Calculated properties

1T-TiSSe in P3m1 / rev-vdW-DF2 / unit-cell parameter a 3.449 Å / cell parameter along the c axis 5.874 Å / volumetric mass density 4.360 g cm⁻³ / avg. NN distance rNN 2.461 Å / average layer-to-layer distance 5.874 Å